Simulation summary

a-SiO₂ with 4.1 Si-CH₃ groups/nm², etch step (*O)3Si(CH3) + HF(g) + H2O(g) → (*O)2SiF(CH3) + *OH + H2O(g) (HF breaking the Si-O back bond, with H2O as the proton's relay), Si center with bond distances of 1.61, 1.64 and 1.66 Å to O and 1.84 Å to C before reaction, 1.66 Å bond cleaved, 1.45 nm² simulation cell by RPBE//r2SCAN+rVV10 (remark: not checked against measurements; a better way to the gas may need less; may include the release of crowding strain; one patch of a glass that a learned potential made; one site of one small amorphous model) → E_des of the gaseous product 0.25 eV